DFT results

[PET-OMat-S (machine-learned potential)] Hf2CN [#123]: bulk modulus K = 248 GPa
[PBE] ScLa2AlO6 [#146]: bulk modulus K = 122 GPa
[PET-OMat-S (machine-learned potential)] PbGe2Te2Se [#1]: bulk modulus K = 30 GPa
[PBEsol+D3] NiAs-type beryllium selenide: bulk modulus K = 96 GPa; vs experimental value: BeSe (F-43m): bulk modulus 92.2 GPa